Simulation summary

r2SCAN run on In3NPSb (P1) finished: density of states within about 0.4 eV of the Fermi energy = 0.105 states/eV per atom
HSE06 run on Ba2SrCa (Imm2) finished: density of states within about 0.4 eV of the Fermi energy = 1.236 states/eV per atom